Simulation summary

Within PET-OMAD-S (machine-learned potential), SnSi7 (space group Cm) (+1.5% uniaxial strain along [100]) is found to have an energy relative to the unstrained cell of 1.772 meV/atom and a uniaxial stress, positive in tension of 1.765 GPa.